At the DD-PBE0 on HSE06 geometries level, the Ga<sub>Si</sub>–Si<sub>C</sub> center in 4H-SiC in P6<sub>3</sub>mc (4H polytype, charge 0, spin 1/2, on the hexagonal site of Si and the quasi-cubic site of C, about Cs symmetry, nucleus: Si with 3 C at 1.87 to 1.88 Å and 1 Si at 2.15 Å, 2.15 Å from the atom with the most spin, mean of 2 alike) (remark: the isotropic part lacks core polarization) shows a ²⁹Si isotropic hyperfine coupling constant of 6.45 MHz and an A<sub>dip</sub>(²⁹Si) (A∥ = A<sub>iso</sub> + 2A_dip) of -2.81 MHz.